First-principles data

compound; case; method; remark; result
TiCl4 on hydroxylated monoclinic HfO2(-111) with 2.3 terminal and 2.3 bridging OH per nm²; coverage 0.76 × 10¹⁴ cm⁻², molecular state; HSE06-D3//r2SCAN+rVV10; "not checked against measurements; a bond of the surface opens"; E_ads (negative for stable adsorption) -2.73 eV
SiMe3(NMe2) adsorbed on amorphous SiO2 with 4.1 Si-CH3 per nm²; coverage 0.69 × 10¹⁴ cm⁻², molecular state; RPA@PBEsol//r2SCAN+rVV10; "not checked against measurements; one small patch, and a learned potential made the glass"; E_ads (negative for stable adsorption) -0.43 eV
HCHO adsorbed on Ir(111) already carrying 13.6 F adatoms per square nanometre; periodic surface cell of 1.03 square nanometres; r2SCAN+rVV10//rev-vdW-DF2; the same calculation in rev-vdW-DF2 missed its lab check on clean surfaces; adsorption energy (negative values indicate binding) -2.06 eV
H2 adsorbed on Ru(0001) already carrying 11.8 O adatoms per square nanometre; periodic surface cell of 1.02 square nanometres; r2SCAN+rVV10//rev-vdW-DF2; "the same calculation in rev-vdW-DF2 missed its lab check on clean surfaces; a stray imaginary mode, so a lower structure may lie near"; adsorption energy (negative values indicate binding) -0.08 eV
surface-bound AlCl on aluminum-terminated Al3Ti(110); -; rev-vdW-DF2; this method missed its lab check; "adsorption energy (negative values indicate binding) -2.07 eV; E_form (ref. Al(s), HCl(g), H2(g)) -1.68 eV"
AlMe2Cl adsorbed on hydroxylated β-Ga2O3(010), with 5.8 terminal OH and 5.8 bridging OH per nm²; coverage 0.73 × 10¹⁴ cm⁻², molecular state; RPA@PBEsol//r2SCAN+rVV10; "not checked against measurements; counts from the monomer, though the vapour can be largely dimers"; E_ads (negative for stable adsorption) -1.78 eV
iPrOH adsorbed on Si(100)-(2×1), with one H on each dimer atom; coverage 0.85 × 10¹⁴ cm⁻², molecular state; r2SCAN+rVV10; not checked against measurements; E_ads (negative for stable adsorption) -0.35 eV
SiMe2Cl2 adsorbed on hydroxylated α-Al2O3(0001), with 15.3 bridging OH per nm²; coverage 0.73 × 10¹⁴ cm⁻², molecular state; HSE06-D3//r2SCAN+rVV10; not checked against measurements; E_ads (negative for stable adsorption) -0.66 eV
Zn(C2H5)(acac) adsorbed on Mo(110); acac: acetylacetonate; optB88-vdW//rev-vdW-DF2; "the same calculation in rev-vdW-DF2 missed its lab check; some starts fell apart, so it may be short-lived"; "adsorption energy (negative values indicate binding) -3.43 eV; formation energy relative to Zn(s), CH4(g), H2O(g) and H2(g) 3.35 eV"
EtSH adsorbed on bare rutile TiO2(110); coverage 0.87 × 10¹⁴ cm⁻², molecular state; ωB97M-V//r2SCAN+rVV10; "not checked against measurements; depends on the slab's thickness"; E_ads (negative for stable adsorption) -1.21 eV
clean RuAl(110) with adsorbed TaCl5; coverage 1.00 × 10¹⁴ cm⁻², molecular state; rev-vdW-DF2; "the same calculation in r2SCAN+rVV10 missed its lab check; at best metastable, as a reacted form is lower in r2SCAN+rVV10"; E_ads (negative for stable adsorption) -3.14 eV
pyridine adsorbed on β-Si3N4(0001) with 6.0 NH2 and 6.0 NH per nm²; coverage 0.67 per nm², intact; RPBE-D3//r2SCAN+rVV10; not checked against measurements; E_ads (negative for stable adsorption) -0.43 eV
CH2NH adsorbate on the silicon-terminated (111) face of TiSi2 in the C54 structure; -; rev-vdW-DF2; this method missed its lab check; "adsorption energy (negative values indicate binding) -1.77 eV; formation energy (gas-phase references: CH4, NH3, H2) 0.63 eV"
C2H4 on the Si-terminated PtSi(011) surface (axes b < a < c); -; optB88-vdW//rev-vdW-DF2; the same calculation in rev-vdW-DF2 missed its lab check; "adsorption energy (negative values indicate binding) -1.76 eV; ΔE_form (ref. CH4(g) and H2(g)) 0.55 eV"
Al(C2H5)I2 adsorbed on the Al/Sc-terminated Al3Sc(111) surface; -; r2SCAN+rVV10//rev-vdW-DF2; "the same calculation in rev-vdW-DF2 missed its lab check; some starts fell apart, so it may be short-lived"; "adsorption energy (negative values indicate binding) -2.41 eV; formation energy relative to Al(s), CH4(g), HI(g) and H2(g) -2.87 eV"
COS on the bare rhodium (111) surface; coverage 1.01 × 10¹⁴ cm⁻², molecular state; r2SCAN+rVV10; "this method missed its lab check; at best metastable, as a reacted form is lower in r2SCAN+rVV10"; E_ads (negative for stable adsorption) -0.83 eV